DFT results

| crystal | symmetry | system | theory | remark | result |
|---|---|---|---|---|---|
| C2HBr5 | Pnma, #62 | pressure: 1.5 GPa | r2SCAN+D3(BJ) | - | mean electron mass 1.14 electron masses |
| C4H7BrINS2 | Cc, #9 | uniaxial [100] strain of -3% | rVV10 | doubtful | mean electron mass 8.05 electron masses |
| Fe4Al3 | I4/mmm, #139 | - | HLE17 | - | computed band gap 0.00 eV |
| TaWN2 | Imm2 | - | HSE06 | - | energy of formation -0.67 eV per atom |
| CuGa2Te4 | C2 | - | r2SCAN+rVV10 | - | volume 28.6 Å³ per atom |
| WCo6Al5 | Cmmm, #65 | alternating spin-up and spin-down (001) planes | r2SCAN | - | net moment 0.00 μB per atom |
| TiMoCo6 | P-6m2, #187 | biaxially strained by -3% in the (0001) plane | EAM (force field) | - | volume 11.9 Å³ per atom |
| SrCu2SiS4 | I-4, #82 | - | r2SCAN | - | energy relative to the I-42m order 135.5 meV/atom |